First-principles data

formula; space group; case; theory; remark; result
elementary step N2O* → NO* + N* on Rh(111) precovered with 1.9 cyclopentadienyl groups per nm²; -; in-plane cell area 1.57 nm²; r²SCAN+rVV10//rev-vdW-DF2; "the same calculation in rev-vdW-DF2 missed its lab check on clean surfaces' barriers; the slab's lower magnetic state isn't used; the clean surface's cell may differ in width"; energy of the transition state less that on the clean surface, both relative to the gas 0.12 eV
substitutional fluorine impurity (F_O) in amorphous In-Ga-Zn-O of composition In:Ga:Zn = 2:1:2; -; averaged across sites; DFT-HSE06; "a learned potential made the glass; not checked against measurements; some of the neutral vacancies are shallow in r2SCAN, and may ionise in a larger cell"; Fermi level, counted upwards from the conduction band minimum, at which the ion takes two electrons and parts into a neutral O vacancy and a distant ion (charge +1) 0.75 eV
one Si atom replacing C in the vicinity of the SiO2/4H-SiC(1-100) interface; -; in 4H-SiC, d = 5.6 Å from interface 2, site CN = 4 (Si); TASK; "one site in one model; the same calculation in HSE06 missed its lab check"; effective correlation energy U (charge +1) 0.48 eV
amorphous InGaZnO4 with an amorphous Al2O3 overlayer; -; "Ga atom (bonded to 4 O at 1.80 to 1.91 Å; 4.6 Å from the defect's centre; 4.5 Å into the amorphous InGaZnO4 from the interface) at an O vacancy with added H (charge +3; 1.6 Å into the amorphous InGaZnO4 from the interface) in a stack"; PBEsol ΔSCF on HSE06 geometries; "atoms' shifts narrowly missed their lab check; one small model of the interface; includes a wider rearrangement of the stack; an unsure alignment; atoms move off their sites; the passivant doesn't stay bonded at the defect"; "core-level Ga 2p binding-energy shift (relative to the mean line inside the amorphous InGaZnO4 without the defect) 0.76 eV; initial-state part of the Ga 2p shift (relative to the mean line inside the amorphous InGaZnO4 without the defect) 0.85 eV; final-state (screening) part of the Ga 2p shift (relative to the mean line inside the amorphous InGaZnO4 without the defect) -0.09 eV"
sphalerite-type cadmium telluride; -; point defect Cl_i, chemical potentials referenced to the elemental phases; r²SCAN+rVV10 with HSE06 band edges; "a lower state may be missing; not checked against measurements"; "formation energy with Fermi level in mid gap -0.04 eV; most stable charge with Fermi level in mid gap -1 e"
Cl-substituted OH/Si(111) (one OH atop each outermost Si, 5.2 OH per nm² replaced); -; reaction OH(surface) + HCl(g) → Cl(surface) + H2O(g), surface area of 1.15 nm² per cell; rev-vdW-DF2//r²SCAN+rVV10; r2SCAN+rVV10 missed its lab check on metals; "mean reaction energy (from zero up to this coverage) -0.17 eV; mean reaction energy (from 2.6 per nm² up to this coverage) -0.14 eV"
CH2CCH adsorbed on Al/Cu-terminated θ-CuAl2(101); -; -; RPBE//rev-vdW-DF2; the same calculation in rev-vdW-DF2 missed its lab check; formation energy (against CH4(g) and H2(g)) 4.49 eV
slab of Pca2_1 Hf0.5Zr0.5O2(111) in contact on both sides with the (111) surface of short-circuited rhodium electrodes; -; 6 cation planes thick, ordered alloy, fcc Rh strained to fit the film, abrupt single-domain model, polarization counted from cubic fluorite, with 1/2 O added for each outermost cation at its top interface, at the top electrode; r²SCAN+rVV10; "this method missed its lab check; includes any change in the interface's bonding"; "change in the electron barrier on polarization switching (pointing away from the electrode minus toward it) -0.19 eV; effective screening length -0.024 Å"
antipolar Pbca phase of Hf0.5Zr0.5O2 with Gd substituted on 6.25% of the cation sites and 1.56% of the O sites vacant for charge compensation; -; epitaxially strained to the (001) plane of the polar phase at +2% biaxial strain, in its own lowest-energy orientation, single Hf15Zr15Gd2O63 SQS; DFT-PBEsol; not checked against measurements; "shortest edge of the pseudocubic cell 4.951 Å; middle edge of the pseudocubic cell 5.154 Å; longest edge of the pseudocubic cell 5.364 Å"
interstitial-type B defect in an electrode/dielectric/electrode stack of Ru(0001) and amorphous Al2O3; -; 1.5 angstrom from the electrode's outer atomic plane at interface no. 1, 10.5×10¹³ per square centimetre; LAK; "one site in one model; only its sign was checked against measurements"; shift of the electron barrier (positive if the effective work function rises) 0.00 eV
ZrI2 adsorbed on Al-terminated D023-ZrAl3(110); -; -; r²SCAN+rVV10//rev-vdW-DF2; the same calculation in rev-vdW-DF2 missed its lab check; formation energy (against Zr(s), HI(g) and H2(g)) -4.47 eV
a-InGaZnO4 surface at a coverage of 6.9 OH/nm²; -; "band of the bend of OH bonded to In and Zn (the higher in wavenumber of 2 such; one mode per cell) at the reacting site after the step O-H* + O-SiH2(NHtBu)* → (O)2SiH2* + tBuNH2 (earlier: SiH2(NHtBu)2 binds at O-H and loses NHtBu as tBuNH2), in-plane cell area of 1.2 nm²"; rev-vdW-DF2; "not checked against measurements; one small patch, and a learned potential made the glass; the product may have lower forms"; infrared intensity (per cell, field normal to the surface) 0.5 km/mol
alpha-quartz silica; -; Sn_Si–V_Si pair, net spin moment: 0 μB for charge 0, 1 μB for charge -1; DD-r²SCAN; "a lower electronic state was found; the same atoms are lower as another defect; the carrier changes its orbital on the way; one vibration describes it poorly; such barriers missed their lab check, and real ones can be far lower"; "Marcus capture barrier (electron capture at charge 0) 0.28 eV; classical capture barrier from the configuration-coordinate curves (hole capture at charge -1) 0.01 eV; Marcus capture barrier (hole capture at charge -1) 0.01 eV"
S diffusion along the coincidence interface between Rh (111) and the N-terminated (0001) face of WC-type TaN; -; coincidence-site match of 16:13 surface cells, θ = 13.9°, TaN strain 1.5%, 1.5%; RPBE; "the same calculation in r2SCAN missed its lab check; an idealized interface"; "activation energy including any defect formation (along [-101]) 1.30 eV; activation energy including any defect formation (along [1-21]) 1.30 eV; activation energy in the easiest direction minus the bulk's -0.77 eV; activation energy in the easiest direction minus the bulk's, plus the segregation energy -2.22 eV"
clean Pt(111); -; "C atom (in C3H9Si; bonded to 3 H and Si; one of 3 alike) of the adsorbed product of the step SiHMe3 → SiMe3* + H*, 0.94 nm⁻² coverage"; RPBE ΔSCF on r²SCAN+rVV10 geometries; "not checked against measurements; the program warned about the relaxation's electronic state; the product may have lower forms"; core-level C 1s binding-energy shift (relative to C bonded to 3 H and Si in gaseous SiHMe3, after adding the adsorbate-free surface's work function) -1.39 eV
monoclinic hafnium oxide; P21/c; C_O–Cu_i pair, charge 0, spin 1/2, on the O site with 4 Hf at a mean 2.20 Å, about C1 symmetry, nucleus: Hf with 6 O at 2.04 to 2.31 Å and 1 C at 2.21 Å, 2.21 Å from the atom with the most spin; PBEsol on HSE06 geometries; "hardly checked against measurements for such a metal; the isotropic part lacks core polarization"; "isotropic ¹⁷⁷Hf hyperfine coupling a -4.12 MHz; axial ¹⁷⁷Hf hyperfine coupling b (A∥ = a + 2b) 1.27 MHz"
amorphous HfOF2; -; reaction Hf* + 4 F* + 4 SiBr4(g) → Hf vacancy + HfBr4(g) + 4 SiFBr3(g) at a top Hf atom (originally bonded to 6 F), surface area of 1.39 nm² per cell; ωB97M-V//r²SCAN+rVV10; "r2SCAN+rVV10 missed its lab check on which materials etch; one site of one small amorphous model"; overall reaction energy per atom removed 1.69 eV
Ti(NMe2)4 adsorbed on fluorinated rutile TiO2(110), with 5.2 terminal F and 5.2 bridging F per nm²; -; not dissociated, surface concentration 0.87E14 cm-2; rev-vdW-DF2//r²SCAN+rVV10; "not checked against measurements; the gap nearly closes, so it's sensitive to the cell and method; depends on the slab's thickness; the surface is metastable, as it has a lower form; at best metastable, as a reacted form is lower in r2SCAN+rVV10"; adsorption energy (negative if bound) -1.48 eV
substitutional Pt on the Ta site in amorphous Ir45Ta55; -; arithmetic mean over sites; RPBE on r²SCAN geometries; "not checked against measurements; a learned potential made the glass; only 2 sites gave a value"; substitution energy (against bulk Pt and bulk Ta) -0.44 eV
Ge(100)-(2×1), with one F on each dimer atom; -; "etch step (*Ge)GeF3 + Br(g) → *Ge• + GeBrF3(g) (Br• breaking the last Ge-Ge back bond; once the site has reacted with 2 F2), 1.28 nm² cell"; rev-vdW-DF2//r²SCAN+rVV10; "not checked against measurements; other bonds change too"; desorption energy of the gaseous product 0.52 eV
N-on-O substitutional defect near the amorphous Al2O3/amorphous InGaZn4O7 heterointerface; -; layer: amorphous Al2O3, distance from interface 1: 0.3 Å, bonded atoms: 1 Al + 1 Ga + 2 Zn; DFT-r2SCAN; "one site in one model; a metastable level in HSE06; the glass itself may hold the carrier; includes a wider rearrangement of the stack; not converged with the cell's size; the same calculation in HSE06 missed its lab check"; transition level above valence band of amorphous InGaZn4O7 (+1/0) 0.16 eV
wurtzite AlN with 16.7% Mg and 16.7% Hf on the cation sublattice; -; (0001) film with ε_xx = ε_yy = -2% in the film plane, one Al32Mg8Hf8N48 SQS supercell, all dipoles reversed together via the layered hexagonal structure; DFT-r2SCAN; not checked against measurements; "switching barrier 406.9 meV per formula unit; energy of the reversed state relative to the start, with the dopants left in place -5.7 meV per formula unit; spontaneous polarization (half the charge switched along c) 128.3 μC/cm²"
amorphous In-Ga oxide (In:Ga = 1:2); -; "Ga atom (bonded to 6 O; 3.69 Å from the defect) at an O vacancy holding two H (charge 0; as two H on metals; the missing O was bonded to 3 Ga; nearest metals Ga at 1.9 Å, Ga at 2.3 Å, Ga at 2.4 Å, Ga at 2.9 Å and Ga at 3.0 Å)"; LAK on r²SCAN geometries; "such values missed their lab check; a learned potential made the glass"; quadrupole coupling C_Q of ⁷¹Ga -6.3 MHz
amorphous In-Zn oxide (In:Zn = 1:3); -; "O atom (bonded to 2 In and 2 Zn; 3.13 Å from the defect) (the lower in coupling of 2 such) at an O vacancy holding one H (charge +1; as H on metal; the missing O was bonded to 1 In and 3 Zn; nearest metals Zn at 1.8 Å, Zn at 2.0 Å, In at 2.4 Å, Zn at 2.5 Å and Zn at 3.0 Å)"; LAK on r²SCAN geometries; "such values missed their lab check; a learned potential made the glass"; quadrupole coupling C_Q of ¹⁷O -3.44 MHz